Compound; Symmetry; Case; Theory; Remark; Result
MgPdGa; P-62m; (10-10) surface, 8.5 Å film; vdW-DF-cx; -; work function 4.01 eV
PdNi2RhO6; R3; -; PBEsol; doubtful: the cell isn't fully relaxed; volume 9.8 Å³/atom